Simulation summary

| Compound | Symmetry | Case | Theory | Remark | Result |
|---|---|---|---|---|---|
| ordered PbGe0.25Sn0.75 | P-43m | - | PBEsol | - | VRH Poisson's ratio 0.335; longitudinal sound velocity vl (polycrystalline) 2.736 km/s; polycrystalline transverse sound velocity 1.362 km/s; elastic-constant Debye temperature TD 137.3 K |
| Ag3Pd5 | Cmmm | - | r2SCAN | - | longest Ag bond length in the first coordination shell 2.847 Å |
| Tl2Fr2I3Br | Pm | ε_[001] = +2%, uniaxial | HSE06 | without LO-TO splitting | top zone-centre optical mode 69 cm^-1 |
| aluminum vanadate | F-43m | - | LDA | - | VRH Poisson's ratio 0.398; longitudinal sound velocity vl (polycrystalline) 8.299 km/s; polycrystalline transverse sound velocity 3.421 km/s; elastic-constant Debye temperature TD 420.4 K |